{"compound": "CaSbN", "space_group": "P2₁/m, no. 11", "method": "HSE12+SOC", "calculated energy gap [eV]": 0.00}